* titanium niobium tungsten carbide Ti₂NbWC₄ [I4̄m2], dilute Cu dopant: r²SCAN enthalpy of solution of Cu 2.23 eV, dissolution energy of copper at saturation 2.23 eV, change in supercell volume due to one Cu atom 9.0 Å3, ΔH_sol(saturation) − ΔH_sol(elemental reference) 0.00 eV
* TaHf₄C₄N [C2/m], dilute Cu dopant: r²SCAN enthalpy of solution of Cu 2.72 eV, dissolution energy of copper at saturation 2.72 eV, change in supercell volume due to one Cu atom -0.1 Å3, ΔH_sol(saturation) − ΔH_sol(elemental reference) 0.00 eV